Computed values

| compound | case | theory | remark | result |
|---|---|---|---|---|
| Ir(CH2CHCH2)(CO)3* → Ir(CH2CCH2)(CO)3* + H* on Ir(111) precovered with 7.4 O/nm² | cell cross-section 1.61 nm^2 | harmonic transition-state theory on rev-vdW-DF2 | this method missed its lab check on clean surfaces' barriers; a ligand is bound by another atom than usual; an adsorbed state may be short-lived; the barrier may be far too high, as the path may not begin at the reactant's lowest pose; may be too fast, as any rise to the separated fragments isn't counted | log10 of the forward rate constant in s⁻¹ (200 °C) 6.1; log10 of the forward rate constant in s⁻¹ (300 °C) 7.4; log10 of the forward rate constant in s⁻¹ (400 °C) 8.3 |
| reaction AlH(N(CH3)3)* → Al(N(CH3)3)* + H* on Al-terminated Ni2Al3(10-11) | - | harmonic transition-state theory on RPBE//rev-vdW-DF2 | - | log10 of the forward rate constant in s⁻¹ (200 °C) 9.3; log10 of the forward rate constant in s⁻¹ (300 °C) 9.9; log10 of the forward rate constant in s⁻¹ (400 °C) 10.4; log10 of the backward rate constant in s⁻¹ (300 °C, per site at unit coverages) 6.3 |
| elementary step *SiF2N(CH3)2 → *SiFN(CH3)2 + *F on the Si/Ti-terminated (131) facet of TiSi2 (C54 structure, a < b < c) | - | harmonic transition-state theory on RPBE//rev-vdW-DF2 | - | log10 of the forward rate constant in s⁻¹ (200 °C) 12.5; log10 of the forward rate constant in s⁻¹ (300 °C) 12.5; log10 of the forward rate constant in s⁻¹ (400 °C) 12.6; log10 of the backward rate constant in s⁻¹ (300 °C, per site at unit coverages) 7.3 |
| the reaction Rh(CH2CHCH2)(CO)2* → Rh(CH2CHCH)(CO)2* + H* on Si-terminated MnP-type RhSi(011) (axes b < a < c) precovered with 3.8 CH2CHCH2 per nm² | 1.58 nm² cell | harmonic transition-state theory on rev-vdW-DF2 | this method missed its lab check on clean surfaces' barriers; the layer has a lower arrangement that the search missed; the barrier may be far too high, as the path may not begin at the reactant's lowest pose; the barrier may be too low, as DFT didn't follow the whole path; may be too fast, as any rise to the separated fragments isn't counted | log10 of the forward rate constant in s⁻¹ (200 °C) 2.2; log10 of the forward rate constant in s⁻¹ (300 °C) 4.4; log10 of the forward rate constant in s⁻¹ (400 °C) 6.0 |
| transfer of CH2CHCH from adsorbed Pt(CH2CHCH) to the Pt(111) surface, leaving a Pt adatom | - | harmonic transition-state theory on optB88-vdW//rev-vdW-DF2 | the same calculation in rev-vdW-DF2 missed its lab check on barriers | log10 of the forward rate constant in s⁻¹ (200 °C) 5.4; log10 of the forward rate constant in s⁻¹ (300 °C) 6.6; log10 of the forward rate constant in s⁻¹ (400 °C) 7.5; log10 of the backward rate constant in s⁻¹ (300 °C, per site at unit coverages) 9.1 |
| surface Co(CO)3(NO) splitting into Co(CO)2(NO) and CO, all adsorbed, on Co/Si-terminated CoSi(100) precovered with 5.1 CH3 per nm² | cell cross-section 1.17 nm^2 | harmonic transition-state theory on optB88-vdW//rev-vdW-DF2 | the same calculation in rev-vdW-DF2 missed its lab check on clean surfaces' barriers; the surface itself rearranges; the layer rearranges into a higher form than its reference, and a lower one may exist; an adsorbed state may be short-lived; the barrier may be too high, as the path starts above the reactants' lowest state; may be too fast, as any rise to the separated fragments isn't counted | log10 of the forward rate constant in s⁻¹ (200 °C) 2.6; log10 of the forward rate constant in s⁻¹ (300 °C) 4.3; log10 of the forward rate constant in s⁻¹ (400 °C) 5.5 |
| MoO2Cl2* → MoOCl2* + O* on Mo(321) precovered with 16.2 B/nm² | cell cross-section 1.11 nm^2 | harmonic transition-state theory on optB88-vdW//rev-vdW-DF2 | the same calculation in rev-vdW-DF2 missed its lab check on clean surfaces' barriers; it may split as it lands; the search may have missed a lower arrangement of the layer; may be too fast, as any rise to the separated fragments isn't counted | log10 of the forward rate constant in s⁻¹ (200 °C) 1.2; log10 of the forward rate constant in s⁻¹ (300 °C) 3.3; log10 of the forward rate constant in s⁻¹ (400 °C) 4.8 |
| *Mo(HBr)(NH2)Br → *Mo(NH2)Br + *HBr on β-Mo2N(001) (Mo/N-terminated) | - | harmonic transition-state theory on optB88-vdW//rev-vdW-DF2 | the same calculation in rev-vdW-DF2 missed its lab check on barriers | log10 of the forward rate constant in s⁻¹ (200 °C) 11.5; log10 of the forward rate constant in s⁻¹ (300 °C) 11.7; log10 of the forward rate constant in s⁻¹ (400 °C) 11.9 |
| CH2NH* → CH2N* + H* on Si/Ti-terminated Ti5Si3(0001) | - | harmonic transition-state theory on r2SCAN+rVV10//rev-vdW-DF2 | the same calculation in rev-vdW-DF2 missed its lab check on barriers; run without spin, with rev-vdW-DF2's change with spin added; the program warned about an electronic state | log10 of the forward rate constant in s⁻¹ (200 °C) 8.6; log10 of the forward rate constant in s⁻¹ (300 °C) 9.5; log10 of the forward rate constant in s⁻¹ (400 °C) 10.1; log10 of the backward rate constant in s⁻¹ (300 °C, per site at unit coverages) -6.4; log10 of the reaction probability per collision from the gas (300 °C) 0.0 |
| the reaction Ru(PhEt)(chd)* → Ru(chd)* + PhEt* on Ru(10-11) | PhEt: ethylbenzene, chd: 1,3-cyclohexadiene | harmonic transition-state theory on RPBE//rev-vdW-DF2 | an adsorbed state has a lower form, perhaps behind a barrier; the path may rise further; only an estimate, as no saddle converged | log10 of the forward rate constant in s⁻¹ (200 °C) 1.9; log10 of the forward rate constant in s⁻¹ (300 °C) 3.8; log10 of the forward rate constant in s⁻¹ (400 °C) 5.2 |
| the reaction Al(dmap)Cl* → Al(dmap)* + Cl* on Al/Cu-terminated η2-CuAl(001) (axes b < c < a) | dmap: 1-dimethylamino-2-propoxide | harmonic transition-state theory on RPBE//rev-vdW-DF2 | the saddle has no imaginary mode on a rigid slab | log10 of the forward rate constant in s⁻¹ (200 °C) 7.3; log10 of the forward rate constant in s⁻¹ (300 °C) 8.2; log10 of the forward rate constant in s⁻¹ (400 °C) 8.8; log10 of the backward rate constant in s⁻¹ (300 °C, per site at unit coverages) 7.8 |
| SiH3I* → SiH2I* + H* on Co/Si-terminated CoSi2(110) | - | harmonic transition-state theory on rev-vdW-DF2 | this method missed its lab check on barriers; it probably has a faster way to split | log10 of the forward rate constant in s⁻¹ (200 °C) 12.6; log10 of the forward rate constant in s⁻¹ (300 °C) 12.8; log10 of the forward rate constant in s⁻¹ (400 °C) 12.8; log10 of the backward rate constant in s⁻¹ (300 °C, per site at unit coverages) 11.6; log10 of the reaction probability per collision from the gas (300 °C) 0.0 |
| decomposition of adsorbed CHCCHCO to adsorbed CHCCH and adsorbed CO on the Rh(100) surface | - | harmonic transition-state theory on optB88-vdW//rev-vdW-DF2 | the same calculation in rev-vdW-DF2 missed its lab check on barriers | log10 of the forward rate constant in s⁻¹ (200 °C) 6.2; log10 of the forward rate constant in s⁻¹ (300 °C) 7.4; log10 of the forward rate constant in s⁻¹ (400 °C) 8.3; log10 of the backward rate constant in s⁻¹ (300 °C, per site at unit coverages) 0.9; log10 of the reaction probability per collision from the gas (300 °C) 0.0 |
| reaction Ti(CH3CH(CH2)CH3)CpCl2* → Ti(CH3C(CH2)CH3)CpCl2* + H* on Al-terminated γ-TiAl(110) | - | harmonic transition-state theory on r2SCAN+rVV10//rev-vdW-DF2 | the same calculation in rev-vdW-DF2 missed its lab check on barriers; the energy of spin polarization is rev-vdW-DF2's; the barrier may be far too high, as the path may not begin at the reactant's lowest pose; the slab's lower magnetic state isn't used; further bonds break past the saddle | log10 of the forward rate constant in s⁻¹ (200 °C) 6.7; log10 of the forward rate constant in s⁻¹ (300 °C) 7.8; log10 of the forward rate constant in s⁻¹ (400 °C) 8.6; log10 of the backward rate constant in s⁻¹ (300 °C, per site at unit coverages) 9.0 |
| the reaction COOH* → CO2* + H* on Si-terminated ZrSi2(021) (axes c < a < b) | - | harmonic transition-state theory on RPBE//rev-vdW-DF2 | - | log10 of the forward rate constant in s⁻¹ (200 °C) 4.5; log10 of the forward rate constant in s⁻¹ (300 °C) 5.9; log10 of the forward rate constant in s⁻¹ (400 °C) 6.8; log10 of the backward rate constant in s⁻¹ (300 °C, per site at unit coverages) 5.3 |
| reaction Mo(C6H6)2* → Mo(cyclo[CCHCHCHCHCH])(C6H6)* + H* on Mo/Si-terminated tetragonal MoSi2(110) | - | harmonic transition-state theory on optB88-vdW//rev-vdW-DF2 | the same calculation in rev-vdW-DF2 missed its lab check on barriers | log10 of the forward rate constant in s⁻¹ (200 °C) 9.4; log10 of the forward rate constant in s⁻¹ (300 °C) 9.9; log10 of the forward rate constant in s⁻¹ (400 °C) 10.3; log10 of the backward rate constant in s⁻¹ (300 °C, per site at unit coverages) -7.5; log10 of the reaction probability per collision from the gas (300 °C) 0.0 |
| reaction Al(dmap)(CH3)* → Al(dmap)* + CH3* on Al/Ni-terminated NiAl(110) precovered with 3.2 Al(CH3) per nm² | 0.94 nm² cell, dmap: 1-dimethylamino-2-propoxide | harmonic transition-state theory on RPBE//rev-vdW-DF2 | - | log10 of the forward rate constant in s⁻¹ (200 °C) 4.6; log10 of the forward rate constant in s⁻¹ (300 °C) 6.1; log10 of the forward rate constant in s⁻¹ (400 °C) 7.2; log10 of the backward rate constant in s⁻¹ (300 °C, per site at unit coverages) 10.3 |
| splitting of surface-bound SiH3N(CH3)2 into adsorbed SiH2N(CH3)2 and one hydrogen adatom on the silicon-terminated (112) face of tetragonal WSi2 precovered with 8.0 chlorine atoms per square nanometer | cell cross-section 1.24 nm^2 | harmonic transition-state theory on RPBE//rev-vdW-DF2 | the surface itself rearranges; the layer has a lower arrangement that the search missed; may include a further rebuilding of the surface; may be too fast, as any rise to the separated fragments isn't counted; the reactant is unbound in this method, so this means little | log10 of the forward rate constant in s⁻¹ (200 °C) -12.9; log10 of the forward rate constant in s⁻¹ (300 °C) -8.6; log10 of the forward rate constant in s⁻¹ (400 °C) -5.6 |
| reaction Al(CH3)2Cl* → Al(CH3)2* + Cl* on Al-terminated θ-CuAl2(001) precovered with 2.2 Me-amd per nm² | 1.83 nm² cell, Me-amd: N,N'-dimethylacetamidinate | harmonic transition-state theory on RPBE//rev-vdW-DF2 | the layer rearranges into a lower form than its reference; the layer has a lower arrangement that the search missed; counts from the reactant's rearranged layer; the top may be too high, as its layer is in a higher form than the reactant's; may be too fast, as any rise to the separated fragments isn't counted | log10 of the forward rate constant in s⁻¹ (200 °C) 8.3; log10 of the forward rate constant in s⁻¹ (300 °C) 9.1; log10 of the forward rate constant in s⁻¹ (400 °C) 9.7 |
| reaction Al(C2H5)3* → Al(C2H5)2* + C2H5* on Al-terminated RuAl(100) precovered with 2.5 acac per nm² | 1.61 nm² cell, acac: acetylacetonate | harmonic transition-state theory on optB88-vdW//rev-vdW-DF2 | the same calculation in rev-vdW-DF2 missed its lab check on clean surfaces' barriers; may be too fast, as any rise to the separated fragments isn't counted | log10 of the forward rate constant in s⁻¹ (200 °C) 1.2; log10 of the forward rate constant in s⁻¹ (300 °C) 3.3; log10 of the forward rate constant in s⁻¹ (400 °C) 4.7; log10 of the reaction probability per collision from the gas (300 °C, if the layer doesn't block it) -6.6 |
| reaction Cu(cyclo[CCHCHCHCH])(P(CH3)3)* → Cu(P(CH3)3)* + cyclo[CCHCHCHCH]* on Cu(111) | - | harmonic transition-state theory on optB88-vdW//rev-vdW-DF2 | the same calculation in rev-vdW-DF2 missed its lab check on barriers; an adsorbate's ring lies on the surface, and has nearly left its metal | log10 of the forward rate constant in s⁻¹ (200 °C) 4.5; log10 of the forward rate constant in s⁻¹ (300 °C) 6.1; log10 of the forward rate constant in s⁻¹ (400 °C) 7.3 |
| cleavage of HCHO* into CH2* + O* on a D0₂₃ ZrAl3(110) slab terminated by Al | - | harmonic transition-state theory on rev-vdW-DF2 | this method missed its lab check on barriers | log10 of the forward rate constant in s⁻¹ (200 °C) 7.3; log10 of the forward rate constant in s⁻¹ (300 °C) 8.2; log10 of the forward rate constant in s⁻¹ (400 °C) 8.9; log10 of the backward rate constant in s⁻¹ (300 °C, per site at unit coverages) -9.1; log10 of the reaction probability per collision from the gas (300 °C) 0.0 |
| the reaction Mo((CH3)3CN)2(N(CH3)2)2* + H* → Mo((CH3)3CN)2(N(CH3)2)* + HN(CH3)2* on Si-terminated Mo5Si3(110) | - | harmonic transition-state theory on r2SCAN+rVV10//rev-vdW-DF2 | the same calculation in rev-vdW-DF2 missed its lab check on barriers; the saddle is only one stage's, and another may be higher; DFT didn't follow the whole path | log10 of the forward rate constant in s⁻¹ (200 °C, per site at unit coverages) -3.9; log10 of the forward rate constant in s⁻¹ (300 °C, per site at unit coverages) -0.9; log10 of the forward rate constant in s⁻¹ (400 °C, per site at unit coverages) 1.3; log10 of the backward rate constant in s⁻¹ (300 °C, per site at unit coverages) -4.3 |
| the reaction SiI2OCH(CH2N(CH3)2)(CH3)* → dmap* + SiI2* on Ni/Si-terminated NiSi(010) (axes b < a < c) | dmap: 1-dimethylamino-2-propoxide | harmonic transition-state theory on r2SCAN+rVV10//rev-vdW-DF2 | the same calculation in rev-vdW-DF2 missed its lab check on barriers; the surface itself rearranges | log10 of the forward rate constant in s⁻¹ (200 °C) 6.7; log10 of the forward rate constant in s⁻¹ (300 °C) 7.8; log10 of the forward rate constant in s⁻¹ (400 °C) 8.5; log10 of the backward rate constant in s⁻¹ (300 °C, per site at unit coverages) 1.3 |
| reaction Ni(CH2CHCH2)(Cp)* + H* → Ni(CH2CHCH2)* + CpH* on Ni-terminated δ-Ni2Si(100) (axes b < a < c) precovered with 7.6 H per nm² | cell cross-section 1.05 nm^2 | harmonic transition-state theory on r2SCAN+rVV10//rev-vdW-DF2 | the same calculation in rev-vdW-DF2 missed its lab check on clean surfaces' barriers; the layer rearranges into a higher form than its reference, and a lower one may exist; an adsorbate's ring lies on the surface, and has nearly left its metal; the barrier may be too low, as DFT didn't follow the whole path; DFT didn't follow the whole path; may be too fast, as any rise to the separated fragments isn't counted | log10 of the forward rate constant in s⁻¹ (200 °C, per site at unit coverages) 7.7; log10 of the forward rate constant in s⁻¹ (300 °C, per site at unit coverages) 8.6; log10 of the forward rate constant in s⁻¹ (400 °C, per site at unit coverages) 9.2 |
| reaction AlCl3* → AlCl2* + Cl* on Al/Sc-terminated Al3Sc(111) precovered with 2.5 (MeCp) per nm² | cell cross-section 2.03 nm^2 | harmonic transition-state theory on rev-vdW-DF2 | this method missed its lab check on clean surfaces' barriers; the surface itself rearranges; the layer rearranges into a higher form than its reference, and a lower one may exist; an adsorbed state may be short-lived; it may split as it lands; the saddle has no imaginary mode on a rigid slab; may include a further rebuilding of the surface; may be too fast, as any rise to the separated fragments isn't counted | log10 of the forward rate constant in s⁻¹ (200 °C) 12.1; log10 of the forward rate constant in s⁻¹ (300 °C) 12.1; log10 of the forward rate constant in s⁻¹ (400 °C) 12.1 |
| reaction IrF6* + Al* → IrF5* + AlF* on Al/Ir-terminated IrAl(110) precovered with 3.9 Al per nm² | cell cross-section 1.02 nm^2 | harmonic transition-state theory on optB88-vdW//rev-vdW-DF2 | the same calculation in rev-vdW-DF2 missed its lab check on clean surfaces' barriers; an adsorbed state may be short-lived; it may split as it lands; the saddle is mainly another motion than the bond's breaking; may be too fast, as any rise to the separated fragments isn't counted; further bonds break past the saddle | log10 of the forward rate constant in s⁻¹ (200 °C, per site at unit coverages) 9.4; log10 of the forward rate constant in s⁻¹ (300 °C, per site at unit coverages) 10.0; log10 of the forward rate constant in s⁻¹ (400 °C, per site at unit coverages) 10.4 |
| the reaction TaHCp2* → TaCp2* + H* on N-terminated ε-TaN(10-11) | - | harmonic transition-state theory on RPBE//rev-vdW-DF2 | an adsorbate's ring lies on the surface, and has nearly left its metal | log10 of the forward rate constant in s⁻¹ (200 °C) 8.5; log10 of the forward rate constant in s⁻¹ (300 °C) 9.4; log10 of the forward rate constant in s⁻¹ (400 °C) 10.0 |
| reaction Sc(CH3C(O)CHC(CH2)O)(acac)* → Sc(acac)* + CH3C(O)CHC(CH2)O* on Sc/Si-terminated ScSi(010) (axes c < a < b) | acac: acetylacetonate | harmonic transition-state theory on r2SCAN+rVV10//rev-vdW-DF2 | the same calculation in rev-vdW-DF2 missed its lab check on barriers; only an estimate, as no saddle converged | log10 of the forward rate constant in s⁻¹ (200 °C) -13.1; log10 of the forward rate constant in s⁻¹ (300 °C) -8.6; log10 of the forward rate constant in s⁻¹ (400 °C) -5.5; log10 of the backward rate constant in s⁻¹ (300 °C, per site at unit coverages) 6.2 |
| RuCl4* dissociation to RuCl3* + Cl* on the Ru/Si termination of CsCl-type RuSi(110), Cl-precovered at 6.2 nm⁻² | cell cross-section 0.97 nm^2 | harmonic transition-state theory on r2SCAN+rVV10//rev-vdW-DF2 | the same calculation in rev-vdW-DF2 missed its lab check on clean surfaces' barriers; the surface itself rearranges; the layer rearranges into a higher form than its reference, and a lower one may exist; an adsorbed state may be short-lived; the saddle has no imaginary mode on a rigid slab; the search may have missed a lower arrangement of the layer; may be too fast, as any rise to the separated fragments isn't counted; may be bound too weakly, as this method favours another spin | log10 of the forward rate constant in s⁻¹ (200 °C) 11.1; log10 of the forward rate constant in s⁻¹ (300 °C) 11.4; log10 of the forward rate constant in s⁻¹ (400 °C) 11.6 |
| reaction Pt(CH3)3(Cp)* → Pt(cyclo[CCHCHCHCH])(CH3)3* + H* on Si-terminated PtSi(011) (axes b < a < c) precovered with 15.8 Si per nm² | cell cross-section 1.58 nm^2 | harmonic transition-state theory on RPBE//rev-vdW-DF2 | the search may have missed a lower arrangement of the layer; the barrier may be far too high, as the top wasn't joined to the reactant; no saddle, as the path falls straight to the products; may be too fast, as any rise to the separated fragments isn't counted; the reactant is unbound in this method, so this means little | log10 of the forward rate constant in s⁻¹ (200 °C) 5.2; log10 of the forward rate constant in s⁻¹ (300 °C) 6.5; log10 of the forward rate constant in s⁻¹ (400 °C) 7.4 |
| elementary step Al(CH3)Cl2* → Al(CH3)Cl* + Cl* over Al/Co-terminated CoAl(110) with 13.2 Al adatoms per nm² | cell cross-section 0.91 nm^2 | harmonic transition-state theory on RPBE//rev-vdW-DF2 | a bond is so stretched that an adsorbate may be little more than its pieces; the saddle has no imaginary mode on a rigid slab; may be too fast, as any rise to the separated fragments isn't counted; a reactant or product has no intact minimum; further bonds break past the saddle | log10 of the forward rate constant in s⁻¹ (200 °C) 10.9; log10 of the forward rate constant in s⁻¹ (300 °C) 11.2; log10 of the forward rate constant in s⁻¹ (400 °C) 11.3 |